Calculated properties

We ran MACE-MPA-0 (machine-learned potential) on V2TaGe6 [C222] (remark: without LO-TO splitting) and found that its top optical phonon is 266 cm⁻¹.
When SrAuTeF [P4/nmm] is calculated with GGA-PBEsol (remark: without LO-TO splitting), the top optical phonon is 247 cm⁻¹.
We ran GGA-PBEsol on ordered BeGeP$_{1.5}$As$_{0.5}$ [C2] (remark: without LO-TO splitting) and found that its top optical phonon is 610 cm⁻¹.
We ran GGA-PBEsol on UNi$_{4}$Sn [F$\bar{4}$3m] (remark: without LO-TO splitting) and found that its top optical phonon is 329 cm⁻¹.
When BaAu$_{4}$Bi$_{4}$ [I4/m] is calculated with r²SCAN (remark: without LO-TO splitting), the top optical phonon is 140 cm⁻¹.
When CBr$_{3}$F [Pnma] is calculated with r²SCAN+D3(BJ) (remark: without LO-TO splitting), the top optical phonon is 1066 cm⁻¹.
We ran MACE-MPA-0 (machine-learned potential) on Cd$_{4}$SnS$_{5}$ [R$\bar{3}$m] (remark: without LO-TO splitting) and found that its top optical phonon is 249 cm⁻¹.
When CaInZnSi$_{2}$ [I$\bar{4}$m2] is calculated with GGA-PBEsol (remark: without LO-TO splitting), the top optical phonon is 434 cm⁻¹.